DFT results

orthorhombic bismuth metasilicate (Cmc21), under biaxial strain of -1.5% in the (100) plane, other dimensions fixed | PBEsol | calculated smallest direct gap: 2.875 eV
Ga5As4Sb (R3m), at 3 GPa | HSE06 | calculated smallest direct gap: 0.644 eV
ordered MgS0.8Te0.2 (I-4m2), (001) in-plane biaxial strain of +2.25% | HISS | calculated smallest direct gap: 3.381 eV | energy relative to the unstrained cell: 3.438 meV/atom | mean in-plane stress, positive in tension: 0.973 GPa
Ga2InP3 (Cmc21) | HSE06 | calculated smallest direct gap: 2.015 eV